Calculated properties

When α-dibismuth triselenide is calculated with r2SCAN+D4, the elastic constant C33 is 30.6 GPa, the elastic constant C44 is 15.0 GPa and the elastic constant C66 is 29.8 GPa.